First-principles data

Calculations on Cs2AuPbF6 (space group Fm-3m, no. 225) with HSE06 yield a mean density of states in a window of roughly ±0.2 eV centred on EF of 0.124 states/eV per atom, an elastic stiffness constant C11 of 6.41 GPa, an elastic stiffness constant C12 of 71.75 GPa and an elastic stiffness constant C44 of 11.55 GPa.